Calculated properties

* TiS3 [P21/m]: PBE+D3(BJ) average distance from Ti to its 8 nearest neighbors 2.501 Å
* Hf$_{2}$TiNiSi$_{4}$ [Pm, No. 6]: r²SCAN average distance from Ti to its 8 nearest neighbors 2.702 Å, average distance from Hf to its 8 nearest neighbors 2.746 Å